Computed values

When a neighbouring Nb_W + F_S defect pair in a free-standing 2H-WS$_{2}$ monolayer is calculated with rev-vdW-DF2, the most stable charge with Fermi level in mid gap is 0.00 e.